DFT results

We ran DFT (PBEsol) on Ti3TaNb2Mo3Al3 (Cmm2) and found that its longitudinal sound speed in the polycrystalline material is 5.970 km/s, its shear sound speed (polycrystalline) is 3.217 km/s and its Debye temperature derived from elastic moduli is 423.9 K.

We ran optB88-vdW on PdSnBi2 (Cmmm) (lattice fixed to that of PdSnSb2) (remark: doubtful) and found that its average Fermi velocity is 8.445 10⁵ m/s.

We ran DFT-LDA on Ca2AlNbO6 (I4/m) (remark: doubtful: it includes the strain energy of another functional's geometry) and found that its formation energy from the elements is -3.40 eV/atom.

When InAl2As2Sb (Cm) is calculated with DFT-LDA (remark: doubtful: the gap is so narrow that the bands may be inverted), the CBM effective mass is 0.07 m_e.

When NbCo3Si4 (R3) is calculated with PET-OMat-S (machine-learned potential), the volume is 12.6 Å³/atom.

We ran TPSS on ordered Sr0.75Ca0.25Cl2 (Pm-3m) and found that its CBM effective mass is 0.56 m_e.

When Eu3Bi2 (P-3m1) is calculated with HSE06 hybrid DFT (remark: doubtful), the computed E_g is 0.27 eV.

We ran HSE06 hybrid DFT on NbMoSi (Ima2) (remark: doubtful: it includes the strain energy of another functional's geometry) and found that its formation energy from the elements is -0.50 eV/atom.